Calculated properties

| compound | space group | system | functional | remark | result |
|---|---|---|---|---|---|
| Mg2 O3 Zn1 | Cmcm, #63 | - | r2SCAN, without spin-orbit coupling, over all directions | - | effective mass of electrons 0.33 m_0 |
| Sr2Ga3Ge | Fmmm | (012) surface | r2SCAN meta-GGA | - | E_surf 0.81 J/m2 |
| Cs1 Li1 Sn2 | P-1, #2 | - | r2SCAN+rVV10 | - | cell volume per atom 35.6 Å^3/atom |
| B10O9N4 | P-6 | - | DD-RSH-CAM | - | calculated Eg 8.11 eV |
| Nd16O25 | R3 | - | HSE06 hybrid DFT | 4f levels left out | calculated lowest direct bandgap 0.71 eV |
| Co2 Ga4 O9 | C2/m, #12 | - | r2SCAN+U | - | shear modulus μ 88 GPa; modulus of elasticity in tension 230 GPa |
| Ba1 Cu1 Dy1 Se3 | Cmcm, #63 | - | r2SCAN+rVV10 | - | B0 54 GPa |
| Al3 Co3 Si1 | R-3m, #166 | - | r2SCAN meta-GGA | - | ρ_calc 5.46 g cm⁻³; E_compound − E_competing phases 89 meV atom⁻¹; DOS at the Fermi level 0.36 per eV per atom |